Simulation summary

When Sc2Ni9Cu [P4/mmm] is calculated with r2SCAN, the volume per atom is 11.8 Å³/atom. We ran r2SCAN on Ba2SrYO4 [P2/m] and found that its volume per atom is 17.8 Å³/atom. We ran r2SCAN+U on LaTiSiO5 [C2/c] and found that its volume per atom is 12.4 Å³/atom. We ran r2SCAN+U on Ca3Fe6Sn2O16 [Pm] and found that its volume per atom is 11.4 Å³/atom. We ran r2SCAN+rVV10 on BeSe [P4/nmm] and found that its volume per atom is 18.7 Å³/atom. We ran r2SCAN on Mg5Rh4Zn [P4/mmm] and found that its volume per atom is 15.2 Å³/atom. When Pu2F5 [Ibam] is calculated with r2SCAN+U, the volume per atom is 13.7 Å³/atom. When Na2BaPbSb2 [Pmc21] is calculated with r2SCAN+rVV10, the volume per atom is 32.9 Å³/atom.